compound & symmetry & case & theory & result \\
\hline
Ag1 Pd1 Sc1 & I4mm & $\mathrm{Co_{Pd}}$, site fraction 1/9 & HSE06 & ΔE$_{sub}$ 1.15 eV \\
As8 Ge1 Hg2 Mg2 Pb3 & C2 & - & r2SCAN & density 6.354 g/cm^3; mean nearest-neighbour distance 2.583 Å; length of lattice vector a 8.693 Å; unit-cell parameter b 12.07 Å; unit-cell edge length c 8.688 Å; angle between the a and c axes of the conventional cell 90.02 ° \\
Co1 Mn1 & P$\bar{3}$m1 & (10$\bar{1}$0) slab, 4.2-Å-thick slab & PBEsol+DMFT & calculated energy band gap 0.00 eV \\
C4 Mo1 Si2 Ti5 & P3m1 & neutral $\mathrm{V_{Si}}$ (next to 6 Ti), 48-atom cell, μ$_i$ = μ$_i$(pure element) & SevenNet-l3i5 (machine-learned potential) & E$_f$ 2.27 eV \\
C5 Hf4 Nb1 & I4/m & (100) slab, 14.5-Å-thick slab & PBEsol & WF 3.68 eV \\
Cs2MgPbP2 & P-4m2 & - & PET-MAD-S 1.6 (machine-learned potential) & cell volume per atom 32.4 A^3/atom \\
O1 Ti3 Zn2 & P4$_1$32 & (001) slab, 5.1-Å-thick slab & HISS & WF 3.73 eV \\
Hf1 Se3 Te1 V1 & Cm & isolated sheet, 2L & HSE06+D3(BJ) & N(E) within ~0.2 eV of E$_F$ 0.236 states/eV per atom; degree of spin polarisation around E$_F$ 47.39 %; max. atomic spin moment m$_s$ 1.816 Bohr magnetons \\
Ge1 O4 Zr1 & I4$_1$/a & - & PBEsol & formation enthalpy -2.65 eV/atom \\
Ta6 Ti1 W5 & Immm & (001) slab, 6.8-Å-thick slab & r2SCAN & E$_{surf}$ 3.08 J/m² \\
Ag3 Hf1 & P4/nmm & (100) slab, 9.6-Å-thick slab & r2SCAN & WF 3.71 eV \\
TaIr2 & I41/amd & (001) surface, 12.0 Å film & r²SCAN+SOC & N(E) within ~0.2 eV of E$_F$ 0.569 states/eV per atom \\